Simulation summary

| Crystal | Symmetry | Case | Functional | Volume [Å³ per atom] |
|---|---|---|---|---|
| CPb3 | Pm | -3.6% uniaxial deformation along [100] | GGA-PBEsol | 28.1 |